DFT results

Task: estimate the PBE0 result for La2 Ni1 O6 Sn1 (space group P21/c, #14) (spins antiparallel between neighbouring (001) planes).
Answer: calculated smallest direct gap 5.223 eV and maximum spin magnetic moment on a single atom 1.726 Bohr magnetons